Simulation summary

When amorphous Si54B31P15 oxide is calculated with r2SCAN+rVV10 (remark: a learned potential made the glass), the harmonic c_V at 100 K is 0.277 J/g·K, the harmonic c_V at 150 K is 0.426 J/g·K, the harmonic c_V at 200 K is 0.555 J/g·K, the harmonic c_V at 250 K is 0.666 J/g·K, the harmonic c_V at 300 K is 0.762 J/g·K and the harmonic c_V at 400 K is 0.913 J/g·K. We ran r2SCAN+rVV10 on amorphous Al56Zr39Ti5 oxide (remark: a learned potential made the glass) and found that its harmonic c_V at 500 K is 0.724 J/g·K and its harmonic c_V at 600 K is 0.756 J/g·K. When amorphous La23Hf14.1O62.8 is calculated with r2SCAN+rVV10 (remark: a learned potential made the glass), the harmonic c_V at 100 K is 0.148 J/g·K, the harmonic c_V at 150 K is 0.210 J/g·K, the harmonic c_V at 200 K is 0.253 J/g·K, the harmonic c_V at 250 K is 0.283 J/g·K, the harmonic c_V at 300 K is 0.304 J/g·K and the harmonic c_V at 400 K is 0.329 J/g·K. When amorphous iron-silicon-boron-phosphorus (63 at.% Fe, 14 at.% Si, 5 at.% B and 18 at.% P) is calculated with r2SCAN (remark: a learned potential made the glass), the harmonic c_V at 100 K is 0.246 J/g·K, the harmonic c_V at 150 K is 0.354 J/g·K, the harmonic c_V at 200 K is 0.418 J/g·K, the harmonic c_V at 250 K is 0.457 J/g·K, the harmonic c_V at 300 K is 0.482 J/g·K and the harmonic c_V at 400 K is 0.510 J/g·K. We ran r2SCAN+rVV10 on amorphous Si0.458C0.153N0.389:H (28 at.% H, 2.725 g/cm3) (remark: a learned potential made the glass) and found that its harmonic c_V at 100 K is 0.184 J/g·K, its harmonic c_V at 150 K is 0.350 J/g·K, its harmonic c_V at 200 K is 0.510 J/g·K, its harmonic c_V at 250 K is 0.660 J/g·K, its harmonic c_V at 300 K is 0.791 J/g·K and its harmonic c_V at 400 K is 0.998 J/g·K. We ran r2SCAN+rVV10 on amorphous Si20.2Al12.5Mg4O63.2 (remark: a learned potential made the glass) and found that its harmonic c_V at 500 K is 0.995 J/g·K and its harmonic c_V at 600 K is 1.05 J/g·K. We ran r2SCAN+rVV10 on amorphous Si50Ti25Zr25 oxide (remark: a learned potential made the glass) and found that its harmonic c_V at 100 K is 0.229 J/g·K, its harmonic c_V at 150 K is 0.358 J/g·K, its harmonic c_V at 200 K is 0.463 J/g·K, its harmonic c_V at 250 K is 0.546 J/g·K, its harmonic c_V at 300 K is 0.613 J/g·K and its harmonic c_V at 400 K is 0.709 J/g·K. We ran r2SCAN+rVV10 on amorphous germanium-antimony-tellurium-selenium (28 at.% Ge, 14 at.% Sb, 34 at.% Te and 24 at.% Se) (remark: a learned potential made the glass) and found that its harmonic c_V at 100 K is 0.193 J/g·K, its harmonic c_V at 150 K is 0.220 J/g·K, its harmonic c_V at 200 K is 0.232 J/g·K, its harmonic c_V at 250 K is 0.238 J/g·K, its harmonic c_V at 300 K is 0.242 J/g·K and its harmonic c_V at 400 K is 0.245 J/g·K.